First-principles data

CaHfNi10 (No. 191), cadmium replacing nickel (site 1 of 3), 3.33% Cd doping; DFT (PBEsol); lattice constant a 4.752 angstrom; unit-cell parameter c 7.882 angstrom; average distance from the dopant site to its 6 nearest neighbors 2.522 angstrom; relative change in mean atomic volume 2.092 %
MoP2 (P63/mmc), Ta substituting for Mo, 1 in 8; DFT (PBE); lattice constant a 3.371 angstrom; unit-cell parameter c 10.18 angstrom; average distance from the dopant site to its 6 nearest neighbors 2.467 angstrom; relative change in mean atomic volume 0.790 %
GaAl3P3As (No. 8), (001) biaxial strain ε_∥ = -1%, ordered-cell indexing; DFT (PBEsol); lattice constant a 12.80 angstrom; cell parameter along the b axis 3.861 angstrom; unit-cell parameter c 6.800 angstrom
In4Ga3P6As (Cm), Pb substituting for In (site 3 of 4), 25% Pb; DFT (PBEsol); lattice constant a 17.77 angstrom; cell parameter along the b axis 4.037 angstrom; unit-cell parameter c 10.13 angstrom; average distance from the dopant site to its 4 nearest neighbors 2.702 angstrom; relative change in mean atomic volume 3.141 %